We ran PBE0+SOC on Ba6SSe3Te2 (space group C2/m) and found that its computed Eg (direct) is 3.065 eV.
We ran LDA on RbCl₂F (space group P4/mmm, tetragonal) and found that its computed band gap is 2.2 eV.